Crystal; Space group; Theory; Mean atomic volume [Å3/atom]
Ir2NbTi3; Cmmm, no. 65; DFT (r2SCAN); 15.4